Computed values

We ran DFT (r2SCAN) on Zr3Nb2Sn2Si (Cmcm) and found that its total magnetic moment per atom is 0.1 μ_B/atom.

When monoclinic Y2TiVO6 (P2_1/c) is calculated with r2SCAN+U, the ρ_calc is 5.39 g/cm^3 and the signed distance to the hull of all other phases (positive above) is -13 meV per atom.

We ran DFT (r2SCAN) on hexagonal Cr4GaC2As (P6_3/mmc) and found that its ρ_calc is 6.51 g/cm^3, its signed distance to the hull of all other phases (positive above) is 72 meV per atom, its E_coh per atom is 4.44 eV atom⁻¹ and its Fermi-level density of states is 0.39 per eV per atom.

We ran r2SCAN+rVV10 on the (210) face of monoclinic As4Te4 (P2_1/c) and found that its surface energy per unit area is 0.2 J/m2.

We ran r2SCAN+rVV10 on FeScGeSe5 (P-1) and found that its ρ_calc is 4.88 g/cm^3, its signed distance to the hull of all other phases (positive above) is 59 meV per atom, its E_coh per atom is 4.13 eV atom⁻¹ and its Fermi-level density of states is 0.17 per eV per atom.

We ran DFT (r2SCAN) on hexagonal triberyllium dinitride (P6_3/mmc) and found that its total magnetic moment per atom is 0.0 μ_B/atom.

We ran r2SCAN+U on monoclinic Ca4NiO5 (C2/m) (remark: the magnetic order is undecided) and found that its total magnetic moment per atom is 0.2 μ_B/atom.

We ran DFT (r2SCAN) on orthorhombic Ge3Si (Pmna) and found that its ρ_calc is 4.62 g/cm^3, its signed distance to the hull of all other phases (positive above) is 7 meV per atom and its E_coh per atom is 4.07 eV atom⁻¹.